fergusonite-type neodymium tantalate
functional: HSE06
remark: 4f levels left out
computed bandgap: 5.65 eV

Ca2YTh3Sb6 (C2/m)
functional: r²SCAN
computed bandgap: 0.00 eV

Nb2S (P63/mmc)
functional: r2SCAN+D4
computed bandgap: 0.00 eV

Li3BaCaPN4 (P-1)
functional: an optimally tuned hybrid with spin-orbit coupling
computed bandgap: 3.92 eV

Ba2Bi2O5 (P21/c)
functional: HSE06
computed bandgap: 2.81 eV

TiNiF8 (Pnma)
functional: HSE06
computed bandgap: 3.53 eV

Be2CdCaF8 (I-4)
functional: HSE06
computed bandgap: 8.00 eV

AuSbF6 (P-1)
functional: HSE06
computed bandgap: 2.81 eV